Computed values

r2SCAN gives Hf₆NbC₄N₃ (R3m) a volume of 12 Å^3/atom.